Compound; Symmetry; System; Functional; Remark; Result
Co(EtCp)2 → H2O2 thermal ALD of Co on Co(0001); -; doses: 10 Pa for 2 s then 100 Pa for 10 s, with 5 s purges; a mean-field microkinetic model on r2SCAN+rVV10//rev-vdW-DF2 (worse than guessing on published processes); "this model missed its lab check; the model has no sink for the precursor's carbon, so any that stays limits growth; saturation is unsure, as dense layers rebuild the surface; no growth of Co, with solid C favoured; that may be false, as this functional puts deposition too far uphill"; "net Co gain per ALD cycle at a substrate temperature of 100 °C 0.00 atoms/nm²; net Co gain per ALD cycle at a substrate temperature of 200 °C 0.00 atoms/nm²"
hexagonal MoP; No. 187; zinc on the molybdenum site; RPBE on r2SCAN geometries; not checked against measurements; solution energy of Zn relative to bulk Zn and bulk Mo 2.73 eV
the aqueous half-reaction [WOF2(OH)(H2O)2] + e⁻ ⇌ [WF2(OH)3(H2O)]⁻; -; -; LC-ωPBE-D3(BJ)/SMD//B3LYP-D4 with no outer waters and a literature proton hydration energy; "the same calculation in ωB97M-V/SMD missed its lab check; the method's mean absolute error on like measurements is 0.44 V"; E°_red (vs. SHE) -1.06 V
4H-SiC; -; magnesium on the silicon site, 4H polytype, charge -1, nearly C3v symmetry, local vibrational mode: the 3rd highest of 4, mostly of atoms other than the defect's Mg, in a phonon gap; PBEsol at r2SCAN's lattice; its lab check passed, but had no case like this; vibrational wavenumber in the harmonic approximation using a cell with 96 sites and a single k point 692 cm^-1